DFT results

We ran PBEsol on rescaled r²SCAN geometries on an extra O atom in amorphous W36Si14N50 (mean over cells, most stable site half filled in equilibrium with ideal triplet O2 gas) (remark: not checked against measurements; a learned potential made the glass) and found that its log10 of the gas pressure in bar (25 °C) is -125.3, its log10 of the gas pressure in bar (100 °C) is -98.2 and its log10 of the gas pressure in bar (400 °C) is -50.2.